Calculated properties

## NiSi (nickel monosilicide) in Pmmn, +3.38% shear strain between [001] and [010]
optPBE-vdW results
density of states within about 0.2 eV of the Fermi level: 0.310 states/eV per atom
mean Fermi velocity: 5.694 10⁵ m/s
energy relative to the unstrained cell: 4.537 meV/atom
shear stress: 3.612 GPa

## Sc₄ZrAg in P4/mmm
DFT-r2SCAN results
lattice constant a: 3.240 Å
lattice constant c: 13.19 Å
density: 4.544 g/cm³
mean distance to the nearest neighbour: 3.078 Å

## Fe2Co2In in R-3m
DFT (LDA) results
energy of formation: 0.11 eV/atom

## Rb₃TcO₄ in I-42m, +2% uniaxial strain along [100]
DFT-PBEsol results
mean electron mass: 1.48 m_e

## CdH₁₂TeO₉ in R3, at 4.5 GPa
DFT-PBEsol results
volume: 8.4 Å³/atom

## ZnSc₂GeN₄ in I-42m
DFT-PBEsol results
density: 4.596 g/cm³
mean distance to the nearest neighbour: 1.956 Å
lattice constant a: 4.717 Å
lattice constant c: 9.223 Å
mean distance from the Sc site to its 4 nearest neighbours: 2.073 Å

## In₃PAsSb in Pm, -3.6% uniaxial strain along [100]
DFT-PBEsol results
energy relative to the unstrained cell: 7.802 meV/atom
uniaxial stress, positive in tension: -2.281 GPa

## Mg₂Al in P2₁/m
SevenNet-l3i5 (machine-learned potential) results
shear modulus (Hill average): 8.83 GPa
Young's modulus (Hill average): 24.68 GPa
energy relative to the C2/c structure: -6.21 meV/atom
Poisson's ratio (Hill average): 0.397
longitudinal speed of sound in a polycrystal: 5.082 km/s
transverse speed of sound in a polycrystal: 2.099 km/s